Formula, Space group, Theory, Formation energy [eV/atom], experiment
Zr2MnIrSi2, #31, DFT-r2SCAN, -0.99, -
Gd2Ta3CN4, #194, DFT-r2SCAN, -1.32, -
BaAg2O2, #141, DFT-PBEsol, -1.16, -
Ti6ZnAl, #187, DFT-PBE, -0.19, -
dipotassium disilicate, #41, DFT-r2SCAN, -2.71, "K2Si2O5 (phase not stated): formation enthalpy -2508.7 kJ/mol, or -2.889 eV/atom (298 K)"
SrAgP, P63/mmc, DFT-r2SCAN, -0.89, -
Tl2AgBS3, #146, r2SCAN+rVV10, -0.37, -
VBrCl2, #12, DFT-PBE, -1.17, -
Hg4CdO5, #5, HSE06+D3, -0.44, -
SmGa, #63, DFT-r2SCAN, -0.72, -
YKrCl3, Pm-3m, r2SCAN+rVV10, -2.13, -
MgCdS2, #14, r2SCAN+rVV10, -1.12, -